Computed values

r2SCAN+U predicts that Cs<sub>2</sub>Ni<sub>2</sub>W<sub>3</sub>O<sub>12</sub> in P2<sub>1</sub>3, cubic (temperature: 200) has a share of the heat-carrying phonons' scattering that is by four-phonon collisions at 200 K by the Boltzmann equation in r2SCAN+U of 22.0 % and a free path beyond which half of the heat is carried at 200 K by the Boltzmann equation in r2SCAN+U of 32.3 nm.